First-principles data

compound  symmetry  system  theory  remark  result
Fe3InSn2  P6/mmm  -  MACE-MPA-0 (machine-learned potential)  not the ground state  bulk modulus B 92 GPa
rhombohedral Cs₂Rb₂KCuSb₂  R3̄m, #166  under biaxial strain of -2% in the (101̄0) plane  DFT-r2SCAN  -  average electron effective mass 0.23 mₑ
trigonal SnTi₃Se₆Te₂  P3m1, #156  at 4.5 gigapascals  mBEEF  -  calculated band-gap energy 0.00 eV
monoclinic Mg₂Cd₂ZnTe₅  Cm, #8  -  MACE-MPA-0 (machine-learned potential)  -  average volume per atom 34.4 Å³ per atom
trigonal ZrSnPtS₆  P3m1, #156  -  PET-MAD-S 1.6+D3(BJ) (machine-learned potential)  -  average volume per atom 21.2 Å³ per atom
NiGe3S4  Pmmm  -  MS2  -  calculated band-gap energy 0.00 eV
rhombohedral BaGe₇P₁₂  R3̄, #148  under biaxial strain of +2% in the (0001) plane  DFT-PBEsol  -  average volume per atom 21.8 Å³ per atom
cubic CuGaC₄N₄  P4̄3m, #215  -  DFT-r2SCAN  -  calculated band-gap energy 3.34 eV
AuCuO2  R-3m  -  DFT-HSE06  doubtful: it includes the strain energy of another functional's geometry  E_form 0.23 eV atom⁻¹
hexagonal Sc₆MnTeSe  P6̄2m, #189  -  DFT-r2SCAN  -  magnetic moment per atom 0.10 μ_B/atom
In5Ga3Se7S  P3m1  at 2 GPa  HSE06+D3  -  lattice parameter along the a axis 3.846 Å; c lattice constant 32.30 Å; density ρ 5.490 g/cm³; average nearest-neighbor distance 2.537 Å; d_min(In–first shell) 2.590 Å; distance from indium to the furthest atom in its first coordination sphere 2.754 Å
monoclinic Mg₂MnIBr₅  Cm, #8  ferromagnetic  MS0  -  magnetic moment per atom 0.56 μ_B/atom
tetragonal Pd₅GeP  P4/mmm, #123  -  DFT-PBEsol  -  calculated band-gap energy 0.00 eV
trigonal Mo₃S₂Te₄  P3m1, #156  at 1.5 gigapascals  optPBE-vdW  -  average volume per atom 23.5 Å³ per atom
rhombohedral In₅Al₃P₄Sb₄  R3m, #160  biaxially strained by +1.6% in the (0001) plane, cell otherwise fixed  DFT-r2SCAN  -  strain energy E_s 6.053 meV/atom; average in-plane stress (σ_xx + σ_yy)/2 (tensile > 0) 2.074 GPa
trigonal Mg₂SiO₄ (magnesium orthosilicate)  P3̄m1, #164  under biaxial strain of -2.4% in the (0001) plane  MS2  -  hole effective mass m_h* harmonically averaged over directions 3.479 mₑ; strain energy E_s 10.13 meV/atom; average in-plane stress (σ_xx + σ_yy)/2 (tensile > 0) -6.642 GPa
orthorhombic Cu₂TiSeTe₂  Cmc2₁, #36  -0.5% axial strain in the [010] direction  BEEF-vdW  -  average volume per atom 22.5 Å³ per atom
monoclinic MnPd₂  C2/m, #12  -  SevenNet-0 (machine-learned potential)  without LO-TO splitting  highest Γ-point phonon frequency 184 cm⁻¹
orthorhombic MgHg₃S₂Se₂  Fmm2, #42  -  DFT-PBEsol  doubtful: the gap is so narrow that the bands may be crossed or inverted  calculated smallest direct gap 0.092 eV
HgCd3STe3  R3m  on the lattice of HgZn3STe3  DFT-HSE06  -  calculated band-gap energy 0.72 eV
Ta2Ir  I4/mmm  -2% uniaxial strain along [001]  DFT-PBEsol  -  mean density of states in a window of roughly ±0.2 eV centred on E_F 1.002 states/eV per atom; mean Fermi speed 3.441 10⁵ m/s; strain energy E_s 5.076 meV/atom; uniaxial stress (tension positive) -4.306 GPa
monoclinic Cr₂ZrS₄  C2/m, #12  antiferromagnetic order between adjacent (010) planes  DFT-HSE06  -  maximum local spin moment 3.388 μB
cubic MgCr₅Se₈  F4̄3m, #216  -  MVS  -  magnetic moment per atom 1.14 μ_B/atom
Ti4Fe  I4/m  -  r2SCAN-L  -  mean density of states in a window of roughly ±0.2 eV centred on E_F 1.300 states/eV per atom